Calculations on a bromine atom occupying a selenium lattice site (site 1 of 2) in Sc8C3Se4O in R-3m, #166 (1 in 8) with HSE06 yield a density of states within about 0.4 eV of the Fermi level of 0.272 states/eV per atom. With HISS, we obtain for ordered Fe8In0.5Ga0.5 in C2/m, #12 a computed band gap of 0.00 eV. Calculations on a gallium atom occupying a germanium lattice site in Li2PbGeCl6 in R3, #146 (1 in 4) with PBEsol yield a substitution energy of 0.35 eV. Calculations on a bismuth atom occupying a selenium lattice site in ordered PbSe0.5Te0.5 in Pmm2, #25 (1 in 8) with PBEsol yield a substitution energy of 1.67 eV. Calculations on RhPdZnGa in F-43m with PET-MAD-S 1.6 (machine-learned potential) yield a longitudinal speed of sound in a polycrystal of 4.759 km/s, a transverse speed of sound in a polycrystal of 2.227 km/s and an elastic Debye temperature of 312.0 K. Calculations on a neutral arsenic-on-indium antisite (site 3 of 4) in In4Al3AsSb6 in P1, #1 (28-atom cell) with M05-2X yield a computed widest gap near the Fermi level of 2.309 eV and a computed gap between filled and empty levels of 2.309 eV. With HSE06, we obtain for the (100) surface of Sr-La-Pt compound SrLa4Pt4 in I4/m, #87 (19.1 Å film) a computed band gap of 0.00 eV. With r²SCAN+D3(BJ), we obtain for an isolated sheet of MoSSe in Pmmn, #59 (1 layer) an electron affinity of 4.17 eV. Calculations on the Nb-Pd-Zn compound Nb2Pd9Zn in P4/mmm, #123 with HSE06 (remark: doubtful: the average over energy may be far from the value at the Fermi level itself, and can even change the other way) yield a density of states within about 0.4 eV of the Fermi level of 0.384 states/eV per atom. With r²SCAN+rVV10, we obtain for the (100) surface of YMnFeGe2 (yttrium manganese iron germanide) in I-4m2, #119 (5.8 Å film) a work function of 4.02 eV. Calculations on C substituting for N (site 1 of 7) in Ta3Nb4N7 in Amm2 (14.3% C) with PBEsol yield a density of states within about 0.4 eV of the Fermi level of 0.269 states/eV per atom. Calculations on Rb substituting for Ba in Ba2BiTaO6 in C2/m (1 in 8) with PET-OMat-S+D3(BJ) (machine-learned potential) yield a substitution energy of 2.80 eV. Calculations on RbNdO2 (rubidium neodymium oxide) in R-3m, #166 with PBEsol+SOC yield a density of states within about 0.2 eV of the Fermi level of 1.174 states/eV per atom, a largest spin moment on one atom of 2.801 μB and a largest orbital moment on one atom, in size of 1.630 μB. Calculations on Sc3Ir2Cu in P4/mmm with PBEsol yield a density of states within about 0.2 eV of the Fermi level of 0.437 states/eV per atom, a shear modulus (Hill average) of 66.00 GPa, a Young's modulus (Hill average) of 171.5 GPa, an elastic constant C11 of 243.2 GPa, an elastic constant C12 of 95.98 GPa and an elastic constant C13 of 105.3 GPa. Calculations on Co2VSiGe in Cmcm, #63 with optB86b-vdW (remark: doubtful: it includes the strain energy of another functional's geometry) yield an energy of mixing from Co2VSi2 and Co2VGe2 in the I4/mmm structure of 13.31 meV/atom. With r²SCAN, we obtain for Mg2CuAs2O8 in P-1, #2 a largest spin moment on one atom of 0.700 μB. Calculations on a neutral carbon interstitial in Ta-Cr-Fe compound Ta4CrFe3 in P4/mmm, #123 (32-atom cell) with MS1 yield a density of states within about 0.4 eV of the Fermi level of 0.705 states/eV per atom, a spin polarisation near the Fermi level of 34.05 %, a net spin moment of the cell of 9.819 μB and a largest spin moment on one atom of 1.555 μB. With HSE06@PBE, we obtain for MgPbSSe in P-6m2 a computed smallest direct gap of 1.512 eV. With HSE06, we obtain for a neutral zinc-on-zirconium antisite in Zr-Rh-Zn compound ZrRh3Zn2 in P-3m1, #164 (36-atom cell) a density of states within about 0.4 eV of the Fermi level of 0.300 states/eV per atom. Calculations on a sheet of InSbGeTe4 in R3m (1 layer) with r²SCAN+rVV10 (remark: doubtful) yield an ionization energy of 4.90 eV. With evGW@r²SCAN, we obtain for a neutral phosphorus-on-indium antisite in ordered In0.25Al0.75P0.75As0.25 in Pmm2, #25 (32-atom cell) (remark: doubtful: the k-points may have missed a band edge, or a crossing of bands) a computed gap between filled and empty levels of 0.544 eV. Calculations on the Ni-Cu compound NiCu in Pnma, #62 with r²SCAN (remark: doubtful) yield a volume of 10.9 Å³/atom. With PET-OMAD-S (machine-learned potential), we obtain for the Y-Au compound YAu3 in Pmmn, #59 a volume of 19.1 Å³/atom. Calculations on YPd2ZnGa2 in P-3m1 with PET-MAD-S 1.6 (machine-learned potential) yield a volume of 17.5 Å³/atom.